First-principles data

DD-RSH-CAM predicts that interstitial As in ordered Mg0.75Cd0.25Te (P-43m) (an ordered alloy) (remark: the guest may have taken a host atom's site) has a r_min(As–Te), charge state q = +3 of 2.70 Å.

r2SCAN predicts that wurtzite AlN with Si on 6.25% of the cation sites and compensating vacancies on 2.08% of the cation sites ((0001) film at -3% biaxial strain, one quasi-random Al44Si3N48 cell, uniform polarization reversal through the layered hexagonal structure) (remark: not checked against measurements) has a polarization reversal barrier of 636.7 meV per formula unit, a total energy change on polarization reversal with the dopant configuration frozen of -0.2 meV per formula unit and a c-axis spontaneous polarization, half the polarization change on switching of 151.0 μC/cm².

r²SCAN+rVV10 gives the reaction Ta-O-H* + SiH3(NiPr2) → Ta-O-SiH3* + HNiPr2 (next cycle's ligand exchange; following O-H* + TaCl5 → O-TaCl4* + HCl and then O-TaCl4* + H2O → O-TaCl3(OH)* + HCl and then O-TaCl3(OH)* + H2O → O-TaCl2(OH)2* + HCl and then O-TaCl2(OH)2* + H2O → O-TaCl(OH)3* + HCl and then O-TaCl(OH)3* + H2O → O-Ta(OH)4* + HCl; the grafted Ta is bonded to one O and one OH of the surface) on α-cristobalite SiO2(101) with a single-silanol density of 4.9 nm⁻² (1.63 nm² cell) a ZPE correction to E_ads (before reaction) of 0.00 eV and a vibrational zero-point energy of the separated products relative to the separated reactants of 0.05 eV.

HSE06 on r²SCAN geometries predicts that an O atom (bonded to 1 In and 2 Ga; 3.36 Å from the defect) at interstitial H (charge -1; as H on metal; nearest metals Ga at 1.5 Å, Ga at 3.0 Å, Ga at 3.0 Å, Ga at 3.2 Å and Ga at 3.3 Å) in a-InGaO (In:Ga = 1:5) (remark: such values missed their lab check; a learned potential made the glass; usually not the lowest form at this charge) has a ¹⁷O quadrupole coupling C_Q (eQV_zz/h) of 5.46 MHz.

harmonic transition-state theory on rev-vdW-DF2 predicts that bond cleavage in HCOOH* to yield CHOH* and O* on Ru(0001) with an acetylacetonate adlayer of 2.5 ligands nm⁻² (1.59 nm² cell, acac: acetylacetonate) (remark: this method missed its lab check on clean surfaces' barriers) has a log10 k_fwd (s⁻¹) at 200 °C of 5.3, a log10 k_fwd (s⁻¹) at 300 °C of 6.7, a log10 k_fwd (s⁻¹) at 400 °C of 7.6 and a lg(k_rev/s⁻¹) at 300 °C, site-normalised, unit coverages of 0.5.

r²SCAN+rVV10 predicts that the band of the antisymmetric deformation of GeH3 bonded to Si (4 modes per cell) at the reacting site after the step Ge2H6(g) → GeH3* + GeH3* (at two top atoms that face each other across a trough (bare Si and bare Si)) on otherwise hydrogen-covered silicon (110) face (1.3 nm² cell) (remark: the product may have lower forms) has a lowest harmonic frequency in the band of 860 1/cm and a harmonic frequency ω of the band's highest-frequency mode of 895 1/cm.

r2SCAN predicts that Ge substituting for Si at the Si-core Lomer edge dislocation in carborundum (F-43m) (Burgers vector 1/2⟨110⟩, line along ⟨110⟩, glide plane (001), core structure: 5/7 ring, one defect per 12.3 Å of line) (remark: this method missed its lab check in Si; the crystal between the cell's cores is strongly sheared) has a defect–dislocation binding energy at EF = EV + 0.34 eV, positive for attraction of 0.44 eV and a defect–dislocation binding energy at EF = EV + 1.66 eV, positive for attraction of 0.44 eV.

RPBE//r²SCAN+rVV10 gives the etch step *Sn + *OH + HBr(g) → *Sn-Br + H2O(g) (HBr turning OH into H2O) on hydroxylated rutile SnO2(110), with 4.7 terminal OH and 4.7 bridging OH per nm² (1.29 nm² cell) (remark: not checked against measurements; a higher saddle may lie on the way; a lower path may exist; sensitive to the slab's thickness; the saddle covers only a later part of the step; the saddle covers only part of the step) a backward barrier from the surface-bound products of 0.94 eV.

r2SCAN gives an O atom (bonded to 1 In and 2 Zn; to 1 In and 3 Zn without the defect; 2.85 Å from the defect) at an O vacancy holding one H (charge -1; as H on metal; the missing O was bonded to 1 In and 3 Zn; nearest metals Zn at 1.6 Å, Zn at 1.9 Å, In at 2.1 Å, Zn at 2.5 Å and Zn at 3.1 Å) in a-InZnO (In:Zn = 1:5) (remark: not checked against measurements; a learned potential made the glass; it may ionize in a larger cell; metals trap two of the electrons, and in HSE06 such forms are almost never as stable as charge +1; without the cell's charged background, about 0.2 eV higher per unit of positive charge; with the core hole its sign may differ) an O 1s XPS binding energy shift (initial-state approximation) referenced to the mean of all O sites in the defect-free film of -0.17 eV and an initial-state oxygen 1s core-electron binding energy minus that of the same atom without the defect of -0.07 eV.

r²SCAN molecular dynamics predicts that a PKA on the W sublattice of tungsten(IV) selenide (2H polytype, bonded to 6 Se, 150-atom cell at 0 K, at r2SCAN+rVV10's lattice, kicked along [-0.32 1 -0.68 -0.47], 16° from pointing at a bonded neighbour, on a line that passes 0.7 Å from the Se atom 2.4 Å ahead, one trajectory after a recoil of 29.7 eV) has a displacement of the primary knock-on atom from its lattice site at 9.15 fs of 0.50 Å, a displacement of the primary knock-on atom from its lattice site at 13.53 fs of 0.72 Å, a displacement of the primary knock-on atom from its lattice site at 18.46 fs of 0.94 Å, a displacement of the primary knock-on atom from its lattice site at 28.35 fs of 1.25 Å, a displacement of the primary knock-on atom from its lattice site at 41.4 fs of 1.57 Å and a displacement of the primary knock-on atom from its lattice site at 62.58 fs of 2.07 Å.

PBEsol ΔSCF on r²SCAN geometries predicts that a pair made of a Ga vacancy defect and a P vacancy defect in zinc-blende gallium monophosphide (charge 0, atom: Ga with 3 P at 2.29 to 2.31 Å, 2.9 Å from the defect) (remark: such values missed their lab check, which had only other elements; one k-point can split like atoms by about 0.3 eV; less sure, as charge may have moved towards the hole) has a ΔBE(Ga 2p) vs. defect-free bulk of 0.63 eV.

optB88-vdW//rev-vdW-DF2 predicts that the elementary step CH3CH2OH* → CH3CH2O* + H* on EtCp-covered Rh(111) (1.9 EtCp nm⁻²) (1.57 nm² cell) (remark: the same calculation in rev-vdW-DF2 missed its lab check on clean surfaces' barriers) has an Ea from the adsorbed reactant of 0.65 eV and a reverse Ea relative to isolated adsorbed products of 0.76 eV.

DD-PBE0 on HSE06 geometries predicts that a pair made of a Sr atom occupying a Hf lattice site and interstitial H in ordered Hf0.5Zr0.5O2 (Pc) (polar orthorhombic phase, Hf and Zr in alternate (001) planes, charge 0, spin 1/2, about C1 symmetry) (remark: this charge is never the stable one) has a spin population summed over all H atoms of 0.00 electrons, a spin population summed over all Hf atoms of -0.02 electrons, a spin population summed over all O atoms of 1.00 electrons, a spin population summed over all Sr atoms of 0.02 electrons and a spin population summed over all Zr atoms of -0.01 electrons.

PBEsol predicts that monoclinic (P21/c) HfO2 with Sn on 6.25% of the cation sites (clamped to the polar phase's (111) plane at +2% biaxial strain, in its own lowest orientation, one quasi-random Hf30Sn2O64 cell) (remark: not checked against measurements) has an energy relative to the polar orthorhombic Pca2_1 film of -14.7 meV per formula unit.

PBE0-D3(BJ)/SMD//B3LYP-D4 predicts that the hydrolysis of the Si-Si bond in SiH2(SiH3)-SiH3 (a cluster model of silicon) in aqueous solution (6 further explicit waters, in pure water, an alternative to the lowest path found, associative path) (remark: this method missed its lab check) has an overall free-energy barrier ΔG‡ (25 °C, largest climb from the reactants or any earlier minimum) of 118.0 kJ/mol.

r²SCAN ΔSCF predicts that an O atom (of a hydroxyl; neighbours In at 2.20 Å (which has 6 O), In at 2.24 Å (5 O), In at 2.26 Å (5 O); H at 0.980 Å; 0.98 Å from the defect) at interstitial H (charge +1; as a hydroxyl; nearest metals Zn at 2.5 Å, Ga at 2.6 Å, In at 2.6 Å, In at 2.7 Å and In at 2.7 Å) in amorphous In-Ga-Zn oxide (In:Ga:Zn = 2:3:1) (remark: a learned potential made the glass; without the cell's charged background, about 0.2 eV higher per unit of positive charge) has a XPS chemical shift ΔEb of the O 1s level relative to its mean in the defect-free film of 1.40 eV.

rev-vdW-DF2 predicts that the reaction MoO2(acac)2* → MoO2(acac)* + acac* on Mo(110) precovered with 9.1 NH per nm² (1.75 nm² cell, acac: acetylacetonate) (remark: this method missed its lab check on clean surfaces' barriers; the layer has a lower arrangement that the search missed; the barrier may be too high, as the path starts above the reactants' lowest state; the layer rearranges into a higher form than its reference, and a lower one may exist; only an estimate, as no saddle converged) has a change in transition-state energy from the clean surface, with both energies relative to the gas of 3.51 eV.

r²SCAN+rVV10 gives wurtzite AlN alloyed with Li and Ti at 2.08% and 4.17% of the cation sites, respectively (stress-free, one quasi-random Al45Ti2LiN48 cell, lowest unconstrained path found for polarization reversal in 48 formula units) (remark: not checked against measurements) a polarization reversal barrier of 83.5 meV per formula unit.

DD-RSH-CAM predicts that interstitial Pd in ceria (CeO2) (Fm-3m) (remark: a lower state may be missing; less sure for a partly filled d or f shell; r2SCAN misplaces the host's 4f levels; this method missed its lab check) has a (1-/0) defect level above the top of the valence band of 3.55 eV and a (1-/0) defect level below the bottom of the conduction band of 1.58 eV.

r²SCAN+rVV10 predicts that an unsupported 2-cation-layer (010) slab cleaved from ferroelectric o-ZrO2 (Pca21) (polar axis c, with 2 H2O taken up on each face per 27 Å² cell) (remark: not checked against measurements) has a cation layer 1–2 spacing change vs. bulk (layer 1 at surface, avg. of both sides) of -1.9 %.

r²SCAN+rVV10 + harmonic transition-state theory on rescaled r²SCAN geometries and vibrations predicts that B interstitial migration in Ni2Al3 (P-3m1) (at rest B takes a site of Ni and pushes that atom out, in the fastest direction, within the (001) plane, under 1 bar each of B2H6 and H2, as if the solution stayed dilute and no compound formed) (remark: not checked against measurements; the lowest interstitial has a host atom off its site, which may take a high barrier to reach; in the undisturbed crystal it would dissolve less, bind to vacancies more strongly and perhaps move faster; reaching this path from the most stable site may cost more; beyond the dilute limit, so only a formal value) has a log10 P (permeability in atoms/m/s, T = 800 °C) of 17.0.

TASK gives a C dangling bond (backed by three C) near the SiO2/diamond(111) interface (0.9 Å into the diamond from interface 2) (remark: one site in one model; one charge is only metastable; the same calculation in HSE06 failed its lab check on Si and SiC) a transition level above valence band of diamond (+1/0) of -0.55 eV.

HISS predicts that a Ge vacancy with added 4 H near the interface of pseudomorphic Si0.5Ge0.5 on Si(001) (3.5 Å into the Si0.5Ge0.5 from interface 1) (remark: one site in one model; not checked against measurements) has a defect passivation energy with a reservoir of H2 molecules and a mid-gap Fermi level in Si0.5Ge0.5 (negative for an exothermic reaction) of -2.68 eV.

RPBE ΔSCF on r²SCAN+rVV10 geometries predicts that a Pt atom (in a molecule with no bond to the surface; bonded to 8 C) of intact adsorbed Pt(MeCp)Me3 on bare (110) face of NiAl (coverage 1.08 per nm²) (remark: its lab check passed, but had no case like this; its calibration, in a metal, may not carry over; a charge-transfer final state, so the main line may lie higher; less sure for a transition metal in a compound) has a Pt 4f7/2 core-level binding energy (CLBE, Fermi-level reference, aligned to one measured peak) of 73.32 eV.

HSE06 on r²SCAN geometries predicts that a Ga atom (bonded to 5 O; 3.33 Å from the defect) at interstitial H (charge -1; as H on metal; nearest metals Ga at 1.5 Å, Ga at 2.5 Å, Ga at 3.0 Å, Ga at 3.1 Å and Ga at 3.3 Å) in a-InGaO (In:Ga = 1:2) (remark: such values missed their lab check; a learned potential made the glass; usually not the lowest form at this charge) has a NQCC C_Q for Ga-71 of -20.3 MHz.

binary-encounter-Bethe (BEB) theory on G0W0 levels//ωB97X-D3(BJ) predicts that gaseous LaMe (name: methyllanthanum) (remark: not checked against measurements) has a maximum total electron-impact ionization cross section of 12.4 Å² and an electron energy at the ionization cross section maximum of 46 eV.

r²SCAN ΔSCF predicts that an O atom (neighbours Ga at 1.96 Å (which has 5 O), In at 2.11 Å (5 O), In at 2.19 Å (5 O); 2.8 Å from the defect) at an O vacancy holding one H (charge +1; as H on metal; the missing O was bonded to 2 In and 1 Ga; nearest metals Ga at 1.9 Å, In at 2.1 Å, In at 2.4 Å, Ga at 3.0 Å and In at 3.1 Å) in a-InGaO (In:Ga = 2:1) (remark: not checked against measurements; a learned potential made the glass; without the cell's charged background, about 0.2 eV higher per unit of positive charge) has a XPS chemical shift ΔEb of the O 1s level relative to its mean in the defect-free film of -0.31 eV.

r2SCAN predicts that an In atom (with a share of the trapped electrons; neighbours O at 2.12, 2.18 and 2.23 Å; nearest metal In at 3.05 Å; 3.04 Å from the defect) at an O vacancy holding one H (charge -1; as H on metal; the missing O was bonded to 2 In and 2 Zn; nearest metals Zn at 1.8 Å, Zn at 1.9 Å, In at 2.4 Å, In at 3.1 Å and Zn at 3.5 Å) in amorphous oxide with a metal composition of In:Ga:Zn = 2:1:3 (remark: a learned potential made the glass; the structure isn't a minimum in HSE06; it may ionize in a larger cell; metals trap two of the electrons, and in HSE06 such forms are almost never as stable as charge +1) has a s-electron gain inside the atomic sphere vs. the same atom with no defect of 0.14.

CCSD(T)//ωB97X-D3(BJ) gives the gas-phase reaction SiH(CH3)3 + CH3SH → SiH(CH3)2(SCH3) + CH4 a heat of reaction ΔH at 298 K of -63.0 kJ/mol.

r2SCAN gives diindium trioxide (Ia-3) (bixbyite-type structure, in shear on (011) along [100], other stresses relaxed) (remark: on a k-mesh that may miss the band edges) a calculated band gap at 0% shear strain of 1.65 eV, a calculated band gap at 1.4% shear strain of 1.65 eV, a calculated band gap at 3.5% shear strain of 1.64 eV, a calculated band gap at 7% shear strain of 1.58 eV, a calculated band gap at 10.5% shear strain of 1.52 eV and a calculated band gap at 14% shear strain of 1.44 eV.

rev-vdW-DF2 predicts that a bilayer of GaSe-type GaInSe2 (Se-Ga-In-Se from the bottom) on GaSe-type GaInSe2 (Se-In-Ga-Se from the bottom) sliding from AbbA BccB to AbbA CaaC stacking (sites lettered from the bottom, anions in capitals) (remark: not checked against measurements; sensitive to the choice of valence shells) has an interlayer cohesive energy of 15.58 meV Å⁻², a barrier to relative in-plane translation of the layers of 18.00 meV per unit cell, an interlayer slip barrier per unit interface area of 1.364 meV Å⁻² and a theoretical shear strength for interlayer slip of 305 MPa.

r²SCAN+rVV10 predicts that a Bi atom occupying an As lattice site in diarsenic triselenide (C2/m) (on the 4i site with 3 Se neighbours at a mean 2.47 Å) has a net atomic charge of Bi from Bader analysis, defect charge state 0 of 1.06 e.